First-principles data

HF2⁻-induced splitting of Si(CH2SiH3)(OH)2-NHSiH3 (SiCN model cluster) at its Si–N bond under aqueous conditions, 3 extra explicit H2O, [etchant] = 1 M, associative pathway; LC-ωPBE-D3(BJ)/SMD//B3LYP-D4 (remark: this method missed its lab check; the change with temperature is unreliable; ωB97M-V's Si-N barriers are far below those from measured etch rates); log10 of the Eyring rate per bond in s⁻¹ (80 °C, 1 mol/L of etchant) 1.2
the aqueous oxidation of the Si-Si bond of SiH2(OH)-SiH2BH3⁻ (a cluster model of boron-doped silicon) by HO2⁻, 3 further explicit waters, etchant at 1 mol/L, multistep oxidation; LC-ωPBE-D3(BJ)/SMD//B3LYP-D4 (remark: this method missed its lab check; the change with temperature is unreliable; continuum solvation is poor at so high a charge); log10 of the Eyring rate per bond in s⁻¹ (80 °C, 1 mol/L of etchant) -0.3
aqueous cleavage of the Ge-O bond of Ge(OH)2F-OSiH3 (a cluster model of SiGe's oxide) by H2O2 (keeping its O-O bond), 3 extra explicit H2O, [etchant] = 1 M, associative pathway; PBE0-D3(BJ)/SMD//B3LYP-D4 (remark: this method missed its lab check; the change with temperature is unreliable); log10 of the Eyring rate per bond in s⁻¹ (80 °C, 1 mol/L of etchant) 3.9
aqueous reaction Ti(OH)3-NHTi(OH)3 + F⁻ (Ti–N cleavage, cluster model of an oxidized Ti nitride surface), microsolvated by 3 extra waters, 1 mol/L etchant, metal binds the entering ligand first; r²SCAN-D4/SMD//B3LYP-D4 (remark: this method missed its lab check; the change with temperature is unreliable; the metal has fewer neighbors than in many solids, so may react far more easily than its film; the metal may hold too few waters; ωB97M-V's barriers on metals are below measured ones; forms with a further bridge, which can be much lower, were left out); log10 of the Eyring rate per bond in s⁻¹ (80 °C, 1 mol/L of etchant) 10.4
aqueous cleavage of the Si-O bond of Si(OCH3)2(CH=CH2)-OCH3 by acid hydrolysis with H3O⁺, 3 extra explicit H2O, [etchant] = 1 M, associative pathway; r²SCAN-D4/SMD//B3LYP-D4 (remark: this method missed its lab check; the change with temperature is unreliable; probably too high, as the hydronium must stay beside the bond); log10 of the Eyring rate per bond in s⁻¹ (80 °C, 1 mol/L of etchant) -0.2; log10 of the Eyring rate per bond in s⁻¹ (160 °C, 1 mol/L of etchant) 0.4
the aqueous cleavage of the Y-O bond of Y(OH)2(H2O)-OY(OH)2(H2O) (a cluster model of Y2O3) by OH⁻, 3 further explicit waters, etchant at 1 mol/L, hydrolysis; LC-ωPBE-D3(BJ)/SMD//B3LYP-D4 (remark: this method missed its lab check; the change with temperature is unreliable; the metal has fewer neighbors than in many solids, so may react far more easily than its film; the metal may hold too few waters; ωB97M-V's barriers on metals are below measured ones; forms with a further bridge, which can be much lower, were left out); log10 of the Eyring rate per bond in s⁻¹ (80 °C, 1 mol/L of etchant) 8.1
aqueous wet-etch step in which water breaks the Si-Br bond of the post-halogen-etch silicon model cluster SiH(SiH3)2-Br, in neat water with 3 additional explicit waters, associative route; ωB97M-V/C-PCM//B3LYP-D4 (remark: this method missed its lab check; the change with temperature is unreliable; rough, as its top isn't a saddle); log10 of the Eyring rate per bond in s⁻¹ (80 °C, in pure water) 7.7; log10 of the Eyring rate per bond in s⁻¹ (160 °C, in pure water) 7.4
OH⁻-induced splitting of InCl2(H2O)-SbH2 (InSb model cluster) at its In–Sb bond under aqueous conditions, hydrolysis reaction, 3 additional explicit waters, etchant concentration 1 mol/L; LC-ωPBE-D3(BJ)/SMD//B3LYP-D4 (remark: this method missed its lab check; the change with temperature is unreliable; the metal has fewer neighbors than in many solids, so may react far more easily than its film; the metal may hold too few waters; ωB97M-V's barriers on metals are below measured ones); log10 of the Eyring rate per bond in s⁻¹ (80 °C, 1 mol/L of etchant) -5.0
aqueous cleavage of the Si-Si bond of SiH2(OH)-SiH2PH2 (a cluster model of phosphorus-doped silicon) by F⁻, 3 extra explicit H2O, [etchant] = 1 M, associative pathway; DLPNO-CCSD(T)/CBS//B3LYP-D4 plus ωB97M-V/SMD solvation (remark: this method missed its lab check; the change with temperature is unreliable); log10 of the Eyring rate per bond in s⁻¹ (80 °C, 1 mol/L of etchant) 2.7
HF-induced Si–Si bond scission in the silicon model cluster SiH(OH)2–SiH3 in the aqueous phase, 3 extra explicit H2O, [etchant] = 1 M, associative pathway; DLPNO-CCSD(T)/CBS//B3LYP-D4 plus ωB97M-V/SMD solvation (remark: this method missed its lab check; the change with temperature is unreliable); log10 of the Eyring rate per bond in s⁻¹ (80 °C, 1 mol/L of etchant) -0.3
hydrolytic cleavage of the gallium–phosphorus bond of the GaP model compound GaCl2(H2O)-PH2 by H3O⁺ in aqueous acid, hydrolysis reaction, 3 additional explicit waters, etchant concentration 1 mol/L; LC-ωPBE-D3(BJ)/SMD//B3LYP-D4 (remark: this method missed its lab check; the change with temperature is unreliable; the metal has fewer neighbors than in many solids, so may react far more easily than its film; the metal may hold too few waters; ωB97M-V's barriers on metals are below measured ones); log10 of the Eyring rate per bond in s⁻¹ (80 °C, 1 mol/L of etchant) 4.2; log10 of the Eyring rate per bond in s⁻¹ (160 °C, 1 mol/L of etchant) 3.9
cleavage of the Si–H bond in the SiH2(GeH3)–H cluster model of SiGe by HF2⁻ in aqueous solution, 3 extra explicit H2O, [etchant] = 1 M, associative pathway; ωB97M-V/C-PCM//B3LYP-D4 (remark: this method missed its lab check; the change with temperature is unreliable); log10 of the Eyring rate per bond in s⁻¹ (80 °C, 1 mol/L of etchant) 0.3
Ti-O bond breaking by H3PO4(aq) in TiO2 modeled as a Ti(OH)3-OTi(OH)3 cluster, microsolvated by 3 extra waters, 1 mol/L etchant, metal binds the entering ligand first; ωB97M-V/C-PCM//B3LYP-D4 (remark: this method missed its lab check; the change with temperature is unreliable; rough, as its top isn't a saddle; B3LYP-D4 and ωB97M-V disagree, so the saddle may be misplaced; the metal has fewer neighbors than in many solids, so may react far more easily than its film; the metal may hold too few waters; ωB97M-V's barriers on metals are below measured ones; forms with a further bridge, which can be much lower, were left out); log10 of the Eyring rate per bond in s⁻¹ (80 °C, 1 mol/L of etchant) 4.5; log10 of the Eyring rate per bond in s⁻¹ (160 °C, 1 mol/L of etchant) 6.2
attack of HCl in water that splits the Ga–N bond of [Ga(OH)3–NH2]⁻ (an anionic cluster modeling GaN in an alkaline environment), route starting with metal binding of the new group, in 1 M pre-associated etchant with 3 extra explicit solvent waters; ωB97M-V/C-PCM//B3LYP-D4 (remark: this method missed its lab check; the change with temperature is unreliable; the metal has fewer neighbors than in many solids, so may react far more easily than its film; the metal may hold too few waters; ωB97M-V's barriers on metals are below measured ones); log10 of the Eyring rate per bond in s⁻¹ (80 °C, 1 mol/L of preassociated etchant) 8.8
aqueous cleavage of the Hf-O bond of Hf(OH)3-OAl(OH)2(H2O) (a cluster model of doped or mixed HfO2) by H2O2 (keeping its O-O bond), microsolvated by 3 extra waters, 1 mol/L etchant, metal binds the entering ligand first; PBE0-D3(BJ)/SMD//B3LYP-D4 (remark: this method missed its lab check; the change with temperature is unreliable; the metal has fewer neighbors than in many solids, so may react far more easily than its film; the metal may hold too few waters; ωB97M-V's barriers on metals are below measured ones; forms with a further bridge, which can be much lower, were left out); log10 of the Eyring rate per bond in s⁻¹ (80 °C, 1 mol/L of etchant) 6.4
neutral Si–N bond hydrolysis in Si(OH)3–NHBH2 (SiBN cluster model) in water, in neat water with 3 additional explicit waters, associative route; DLPNO-CCSD(T)/CBS//B3LYP-D4 plus ωB97M-V/SMD solvation (remark: this method missed its lab check; the change with temperature is unreliable; ωB97M-V's Si-N barriers are far below those from measured etch rates); log10 of the Eyring rate per bond in s⁻¹ (80 °C, in pure water) -6.2; log10 of the Eyring rate per bond in s⁻¹ (160 °C, in pure water) -4.3